Computed values

Within r²SCAN, cubic Nb2MnRu (Fm-3m, No. 225) is found to have a heat of formation of -0.10 eV per atom. Sr2Ti2SnO8 (C2/m) was studied in HSE, where its heat of formation equals -2.86 eV per atom. cubic La2InGe (Fm-3m, No. 225) was studied in LDA, where its heat of formation equals -0.55 eV per atom. Within LDA, tetragonal Rb2HgGeSe4 (I-42m, No. 121) is found to have a heat of formation of -0.71 eV per atom. cubic TaNb2 (Fd-3m, No. 227) was studied in LDA, where its heat of formation equals 0.14 eV per atom. rhombohedral RbGeP (R3m, No. 160) was studied in RPA@r²SCAN, where its heat of formation equals -0.32 eV per atom. Sc8In (I4/mmm) was studied in GGA-PBEsol, where its heat of formation equals -0.10 eV per atom. Within PET-MAD-S 1.6 (machine-learned potential), rhombohedral Ga7P5Sb2 (R3m, No. 160) is found to have a heat of formation of -0.37 eV per atom. triclinic ordered AlTeBr0.25Cl0.25I0.5 (P1, No. 1) was studied in PET-MAD-S 1.6+D3(BJ) (machine-learned potential), where its heat of formation equals -0.90 eV per atom. HgCl2 (P3m1) was studied in LDA, where its heat of formation equals -0.80 eV per atom. In experiments on HgCl2 (orthorhombic, Pnma), the formation enthalpy is -224.3 kJ/mol. Within PET-OMat-S (machine-learned potential), orthorhombic Ti2IrCu5 (C222, No. 21) is found to have a heat of formation of -0.23 eV per atom. Nb10CoIr (C2/m) was studied in r²SCAN, where its heat of formation equals -0.12 eV per atom. tetragonal BaMg2AgZn (I4mm, No. 107) was studied in r²SCAN, where its heat of formation equals -0.18 eV per atom. tetragonal Li2BeSiTe4 (I-4, No. 82) was studied in GGA-PBEsol, where its heat of formation equals -0.48 eV per atom. tetragonal ordered ScOCl0.5Br0.5 (P4mm, No. 99) was studied in SOGGA, where its heat of formation equals -2.88 eV per atom. Within MACE-MPA-0+D3(BJ) (machine-learned potential), monoclinic Sr2K3TlO4 (Cm, No. 8) is found to have a heat of formation of -1.88 eV per atom. tetragonal Sc3Ru2Al (P4/mmm, No. 123) was studied in GGA-PBEsol, where its heat of formation equals -0.56 eV per atom. Within MS1, orthorhombic MoP (Pnma, No. 62) is found to have a heat of formation of -0.49 eV per atom. Sn3GeS2Se6 (P3m1) was studied in r²SCAN (remark: doubtful: it includes the strain energy of another functional's geometry), where its heat of formation equals -0.35 eV per atom. Pt5Sn (C2/m) was studied in r²SCAN, where its heat of formation equals -0.22 eV per atom. Within HSE, rhombohedral In6Si5 (R-3c, No. 167) is found to have a heat of formation of 0.27 eV per atom. WMo3S6Te2 (P3m1) was studied in GGA-PBEsol (remark: doubtful: it includes the strain energy of another functional's geometry), where its heat of formation equals -0.71 eV per atom. Within GGA-PBEsol, monoclinic Ba4Zn5Bi (C2/m, No. 12) is found to have a heat of formation of -0.27 eV per atom. tetragonal InMnSn (P4/nmm, No. 129) was studied in TM (remark: doubtful: it includes the strain energy of another functional's geometry), where its heat of formation equals 0.00 eV per atom.